First-principles data

Compound & Space group & Case & Method & Remark & Result \\
\hline
AuAg6Zn2 & C2/m & - & DFT-r2SCAN & doubtful & density of states within about 0.2 eV of the Fermi energy 0.230 states/eV per atom \\
Ta6Cr5Mn & Immm & (001) slab, slab thickness = 6.5 Å & r2SCAN+SOC & - & density of states within about 0.2 eV of the Fermi energy 0.816 states/eV per atom; highest spin moment of any atom 2.633 μB; maximum absolute local orbital moment 0.058 μB \\
Ga8Sn & I4/mmm & (110) slab, slab thickness = 18.4 Å & DFT-PBEsol & doubtful & density of states within about 0.2 eV of the Fermi energy 0.423 states/eV per atom \\
ZrAg4 & Immm & (001) surface, 14.5 Å film & r2SCAN+SOC & - & density of states within about 0.2 eV of the Fermi energy 0.444 states/eV per atom \\
hexagonal VB2 & - & (10-11) slab, slab thickness = 7.8 Å & mBEEF & - & density of states within about 0.2 eV of the Fermi energy 0.317 states/eV per atom \\
Ag5Cu4 & P31m & (10-10) slab, slab thickness = 16.5 Å & DFT-HSE06 & - & density of states within about 0.2 eV of the Fermi energy 0.215 states/eV per atom \\
YScAuAg & F-43m & (110) surface, 9.8 Å film & DFT-PBEsol & - & density of states within about 0.2 eV of the Fermi energy 0.966 states/eV per atom \\
Pt2CuIn4 & R-3m & (11-20) slab, slab thickness = 8.6 Å & r2SCAN+SOC & - & density of states within about 0.2 eV of the Fermi energy 0.423 states/eV per atom \\
Sr4SnP & P4/mmm & (101) slab, slab thickness = 8.7 Å & DFT-HSE06 & - & density of states within about 0.2 eV of the Fermi energy 0.414 states/eV per atom \\
inverse Heusler Fe2CoSi & F-43m & - & DFT-PBEsol & - & density of states within about 0.2 eV of the Fermi energy 0.412 states/eV per atom; average Fermi velocity 4.063 10⁵ m/s; near-E_F spin polarization 47.57 %; highest spin moment of any atom 2.627 μB \\
TaNi4Ga & C2/m & (100) slab, slab thickness = 4.2 Å & HISS & - & density of states within about 0.2 eV of the Fermi energy 0.335 states/eV per atom \\
Ti2ZnGe3 & - & (110) film, about 8 Å thick (on the ordered crystal's own axes), with Hf for the outermost Ti & vdW-DF-cx & - & density of states within about 0.2 eV of the Fermi energy 0.487 states/eV per atom \\
Sc2ZrZn & - & film with its surfaces parallel to the (110) planes, roughly 9 angstroms thick, using the ordered phase's crystallographic axes, outermost scandium atoms replaced by aluminum & DFT (LDA) & doubtful & density of states within about 0.2 eV of the Fermi energy 0.716 states/eV per atom \\
LaZn3Si & I4mm & (100) slab, slab thickness = 4.2 Å & DFT-HSE06 & - & density of states within about 0.2 eV of the Fermi energy 0.441 states/eV per atom \\
V2MoAu & P4/mmm & - & DFT-PBEsol & - & density of states within about 0.2 eV of the Fermi energy 1.106 states/eV per atom; average Fermi velocity 2.711 10⁵ m/s; polycrystalline shear modulus in the Voigt-Reuss-Hill approximation 71.56 GPa; VRH-averaged elastic modulus E 193.2 GPa; C11 313.9 GPa; C12 178.4 GPa \\
BaAg4Sb2 & P42/mnm & (100) slab, slab thickness = 12.7 Å & DFT-r2SCAN & - & density of states within about 0.2 eV of the Fermi energy 0.269 states/eV per atom \\